Computed values

## Ga4Al2SbPAs4 in C2, +1% biaxial strain in the (001) plane
PBEsol results
atomic volume: 23.5 Å3/atom

## AlGaIn4As6 in P3m1, #156, +2.4% biaxial (0001) strain at constant perpendicular cell length
PBE results
remark: doubtful: so small a gap may close between the k-points
calculated energy gap: 0.02 eV

## MgTiAgTl in F-43m
PBE results
enthalpy of formation: 0.06 eV per atom

## Cu3PS4 in Pm, -1.6% biaxial strain in the (001) plane
PET-OMAD-S (machine-learned potential) results
E_strain: 3.834 meV/atom
mean in-plane normal stress in the tension-positive convention: -2.283 GPa